[PBEsol] MoNbTaP3 [P3m1], neutral interstitial P, 24-atom supercell at +1% (0001) epitaxial strain: density of electronic states g(E) within roughly 0.4 eV on either side of the Fermi level = 0.444 states/eV per atom
[LDA] Pt2GeSi [Pmn2_1], Ga at the Ge position, 25% Ga substitution: density of electronic states g(E) within roughly 0.4 eV on either side of the Fermi level = 0.245 states/eV per atom
[PBEsol] ZnAl11W2Nb2 [Immm], intermediate pair configuration: density of electronic states g(E) within roughly 0.4 eV on either side of the Fermi level = 0.274 states/eV per atom, pairwise interaction energy ΔE_int (positive = repulsive) = 0.101 eV
[r²SCAN] SnAlZr6 [Pm-3], neutral Zr on the Sn site, cell size N_atoms = 32: density of electronic states g(E) within roughly 0.4 eV on either side of the Fermi level = 1.087 states/eV per atom
[PBE] Al4CuRu [I422]: density of electronic states g(E) within roughly 0.4 eV on either side of the Fermi level = 0.503 states/eV per atom
[PBEsol] Al4CoTi3 [P3m1], neutral Ti-site vacancy (site 2 of 3), cell size N_atoms = 32: density of electronic states g(E) within roughly 0.4 eV on either side of the Fermi level = 0.882 states/eV per atom
[PBEsol] In2PSb [R3m], neutral interstitial Sb, cell size N_atoms = 28: density of electronic states g(E) within roughly 0.4 eV on either side of the Fermi level = 0.140 states/eV per atom
[r²SCAN] Re2N [P6_3/mmc], neutral interstitial N, cell size N_atoms = 24: density of electronic states g(E) within roughly 0.4 eV on either side of the Fermi level = 0.367 states/eV per atom
[PBE] ReMo3S8 [Pmm2], Cl at the S position (site 1 of 4), 1 in every 16 substituted: density of electronic states g(E) within roughly 0.4 eV on either side of the Fermi level = 0.161 states/eV per atom
[LDA] CoAl3 [Pm-3m]: density of electronic states g(E) within roughly 0.4 eV on either side of the Fermi level = 0.386 states/eV per atom, polycrystalline shear modulus in the Voigt-Reuss-Hill approximation = 69.69 GPa, Hill Young's modulus E_H = 179.7 GPa, highest zone-center phonon frequency of the computed cell = 415.2 cm^-1, ΔE_mix vs. Fm-3m Al and Fm-3m Co = -249.5 meV atom⁻¹, Voigt-Reuss-Hill Poisson ratio ν_VRH = 0.289
[r²SCAN+D3(BJ)-ATM] MgAgY [P31m], neutral Y-site vacancy, cell size N_atoms = 27: density of electronic states g(E) within roughly 0.4 eV on either side of the Fermi level = 0.762 states/eV per atom
[PBE] MgVPBr [P4/mmm], neutral V-on-Mg antisite, 32-atom cell (remark: doubtful): density of electronic states g(E) within roughly 0.4 eV on either side of the Fermi level = 0.653 states/eV per atom, spin polarization around the Fermi energy = 13.10 %
[LDA] WHfO4 [Cmmm], Sb at the W position, 25% Sb-doped, -1% (001) epitaxial strain ({001} in tetragonal indexing) (remark: doubtful): density of electronic states g(E) within roughly 0.4 eV on either side of the Fermi level = 0.435 states/eV per atom
[r²SCAN+rVV10] W2TaHf2C5 [C2/m]: density of electronic states g(E) within roughly 0.4 eV on either side of the Fermi level = 0.257 states/eV per atom
[LDA] HfSeTe [P3m1], neutral Se-site vacancy (site 3 of 3), cell size N_atoms = 36: density of electronic states g(E) within roughly 0.4 eV on either side of the Fermi level = 0.349 states/eV per atom
[LDA] GaInSb2 [R3m], Pb at the Ga position (site 1 of 2), 25% Pb substitution: density of electronic states g(E) within roughly 0.4 eV on either side of the Fermi level = 0.188 states/eV per atom
[LDA] CoCuAl2 [P4/mmm], neutral Cu-on-Al antisite, 32-atom cell: density of electronic states g(E) within roughly 0.4 eV on either side of the Fermi level = 0.488 states/eV per atom, cell spin magnetic moment = 0.001 μ_B, highest spin magnetic moment among all atomic sites = 0.001 μ_B
[r²SCAN] NiCoVSi3 [R3m], neutral vanadium-site vacancy (4-fold site), cell size N_atoms = 36: density of electronic states g(E) within roughly 0.4 eV on either side of the Fermi level = 0.312 states/eV per atom
[PBEsol] rutile-type RuO2, Ga at the Ru position, 1 in every 8 substituted: density of electronic states g(E) within roughly 0.4 eV on either side of the Fermi level = 0.635 states/eV per atom
[r²SCAN+rVV10] Sn2S2SeTe [P3m1], Bi at the Te position, -0.75% biaxial strain in the (0001) plane (indexed on the ordered cell), 1 in 4: density of electronic states g(E) within roughly 0.4 eV on either side of the Fermi level = 0.241 states/eV per atom
[optB88-vdW] Cu2SrSb2 [P4/nmm], neutral Cu-site vacancy (4-fold site), cell size N_atoms = 30: density of electronic states g(E) within roughly 0.4 eV on either side of the Fermi level = 0.315 states/eV per atom
[PBEsol] In6PAs3Sb2 [Cm], Cd at the In position (site 2 of 6), 1 in every 12 substituted: density of electronic states g(E) within roughly 0.4 eV on either side of the Fermi level = 0.342 states/eV per atom
[r²SCAN+rVV10] α-AlTi3C2, Zr at the Ti position (3-fold site), 1 in every 24 substituted: density of electronic states g(E) within roughly 0.4 eV on either side of the Fermi level = 0.295 states/eV per atom
[LDA] Mo4ZrHf [F-43m], Ta at the Zr position, 1 in every 4 substituted: density of electronic states g(E) within roughly 0.4 eV on either side of the Fermi level = 0.599 states/eV per atom